Simulation summary

According to r²SCAN, the (123) facet of LiTa5Ru6 in Immm, orthorhombic has a surface energy of 2.45 J/m2.
According to r²SCAN, the (10-11) surface of Cu3RuO6 in R-3 has a surface energy of 0.96 J/m2.
At the r²SCAN level, the (11-2) facet of Zn16Ge15SiAs8P24 in P1, triclinic shows a surface energy of 0.89 J/m2.
At the r²SCAN+U level, the (101) facet of Ti2VO4 in C2/m, monoclinic shows a surface energy of 1.18 J/m2.
At the r²SCAN level, the (110) surface of CaNi3Al2 in Cmmm (no spin) shows a surface energy of 1.45 J/m2.
According to r²SCAN, the (001) surface of Ba5YO6 in C2/m has a surface energy of 0.44 J/m2.
At the r²SCAN level, the (11-20) surface of ThSi2 in P6/mmm shows a surface energy of 0.96 J/m2.
According to r²SCAN, the (110) surface of Sr3Pb2MgO8 in Pm has a surface energy of 0.82 J/m2.
According to r²SCAN+rVV10, the (0001) facet of AlGeTe in R-3m, rhombohedral has a surface energy of 0.12 J/m2.
At the r²SCAN+rVV10 level, the (010) facet of K2Sn2Se5 in C2/c, monoclinic shows a surface energy of 0.28 J/m2.
According to r²SCAN, the (100) facet of UMn4Al8 in I4/mmm, tetragonal has a surface energy of 1.53 J/m2.
At the r²SCAN level, the (010) facet of CaMgPt2P2 in P-3m1, trigonal (remark: perhaps lowered by a distortion) shows a surface energy of 0.91 J/m2.
According to r²SCAN+rVV10, the (20-21) facet of TiMnAs in P-62m, hexagonal has a surface energy of 1.74 J/m2.
According to r²SCAN, the (010) surface of Nb5AlC2 in Immm has a surface energy of 2.31 J/m2.
At the r²SCAN level, the (0001) facet of Nd2TeS2 in P-3m1, trigonal shows a surface energy of 0.49 J/m2.
According to r²SCAN, the (301) facet of LaRu4Sb12 in Im-3, cubic has a surface energy of 1.07 J/m2.
According to r²SCAN+rVV10, the (311) surface of TiNbTc2 in Fm-3m has a surface energy of 3.52 J/m2.
At the r²SCAN level, the (110) facet of TiMnBe4 in F-43m, cubic shows a surface energy of 2.83 J/m2.
At the r²SCAN level, the (100) surface of Dy2MgSi2 in P4/mbm shows a surface energy of 1.46 J/m2.
At the r²SCAN level, the (110) facet of Lu3Ni6Si2 in Im-3m, cubic (nonmagnetic calculation) shows a surface energy of 1.86 J/m2.
At the r²SCAN level, the (100) facet of Pt2Ge5 in C2/c, monoclinic shows a surface energy of 0.44 J/m2.
According to r²SCAN, the (001) surface of LuY2O2Se2Br in I4mm has a surface energy of 0.28 J/m2.
According to r²SCAN, the (10-10) facet of LaRu3B2 in P6/mmm, hexagonal has a surface energy of 1.97 J/m2.
At the r²SCAN level, the (111) facet of Nb6Co16Ge7 in Fm-3m, cubic shows a surface energy of 2.28 J/m2.